According to MP2 (Psi4), the insertion of AlF into the ClH₂Si–F bond has an insertion barrier ΔE‡ of 85.52 kJ/mol.
According to kinetic Monte Carlo on BEEF-vdW (VASP), the iridium (111) surface with adsorbed O from an O₂ exposure of 50 × 10⁻⁶ Torr·s at 280 K has a coverage of adsorbed oxygen of 0.53 ML.
According to the mean of r²SCAN and BEEF-vdW, the monolayer Pt/Ir(111) surface with adsorbed oxygen has an O chemisorption energy at 1/4 ML of -0.64 eV, a differential O adsorption energy from 1/4 to 1/2 ML of -0.08 eV, an O adsorption energy (θ = 1/2 → 1 ML) of 1.02 eV, a change in surface work function upon adsorption of 1/4 ML of 0.40 eV, an O–surface stretching frequency at 1/4 ML of 452 cm^-1 and an energy of surface–subsurface layer interchange in the presence of chemisorbed O of -0.071 eV atom⁻¹.
According to r²SCAN (our DFT code, on a learned potential's structure, cutoff ev: 600, lead ang: 30, mesh ang: 40, transmission mesh ang: 150), the Si-doped Rh Σ11(113) GB (tight substitutional site) has a specific grain boundary resistance of 0.735 fΩ m².
According to r²SCAN (CP2K, on a learned potential's structure, mesh ang: 28, transmission mesh ang: 130), a (101̄3) grain boundary in ruthenium with oxygen occupying interstice 1 and replacing the host atom at the compressed site has a specific grain boundary resistance of 0.657 fΩ m².
At the the mean of r²SCAN and BEEF-vdW level, the zirconium (0001) surface with adsorbed O from an O₂ exposure of 31 × 10⁻⁶ Torr·s at 400 K (remark: a bulk oxide is more stable) shows an adsorption energy E_ads of the final O adatoms of -4.82 eV and an integral adsorption energy per O atom of -5.73 eV.
According to HSE06 (CP2K, on relaxed structures, arrangements: 3), B hop via O–Si⁴⁺–O in a-SiO₂ (model B, site 1, θ(Si–O–Si) = 117°, 130°) has a defect formation energy relative to the atom in c-Si of 3.07 eV.
At the r²SCAN (VASP, on a learned potential's structure) level, Si diffusion at the SiO₂/Si(001) interface via the O–Si⁴⁺–O path (model A, hop around site 16, ∠Si–O–Si = 140° and 162°) shows a hopping barrier of 2.43 eV.